| Crystal | Case | Functional | Remark | Potential step (top vacuum minus bottom vacuum) [mV] |
|---|---|---|---|---|
| a bilayer of SnSSe (S-Sn-Se from the bottom) on ZrS2 midway between AbC AcB and AbC BaC stacking | sites lettered from the bottom, anions in capitals, strained to a common lattice | rev-vdW-DF2 | not checked against measurements | 333.0 |